Simulation summary

| crystal | space group | theory | remark | energy of mixing from MgZnS2 and MgCdS2 in the P1 structure [meV/atom] |
|---|---|---|---|---|
| Mg2ZnCdS4 | Cm | hybrid DFT (HSE06) | doubtful: it includes the strain energy of another functional's geometry | 7.535 |